First-principles data

HfO2 in Pca21, Sr_Hf center, charge -1, spin 1/2, about C1 symmetry, nucleus: Hf with 7 O at 2.04 to 2.25 Å, 3.11 Å from the atom with the most spin / PBEsol on HSE06 geometries (remark: this charge is never the stable one; the electron may be partly the host's own; the isotropic part lacks core polarization) / Hf-177 isotropic HFCC: -6.06 MHz / ¹⁷⁷Hf dipolar HFC A_dip (A∥ = A_iso + 2A_dip): -0.24 MHz
ordered Hf0.5Zr0.5O2 in Pc, (F_O–Y_Zr) defect complex, polar orthorhombic phase, Hf and Zr in alternate (001) planes, charge +1, spin 1/2, on the O site with 1 Hf and 2 Zr at a mean 2.11 Å, about C1 symmetry, nucleus: Hf with 7 O at 2.04 to 2.22 Å, 2.17 Å from the atom with the most spin / PBEsol on HSE06 geometries (remark: a lower, rearranged state exists; the isotropic part lacks core polarization) / Hf-177 isotropic HFCC: -15.0 MHz / ¹⁷⁷Hf dipolar HFC A_dip (A∥ = A_iso + 2A_dip): -0.38 MHz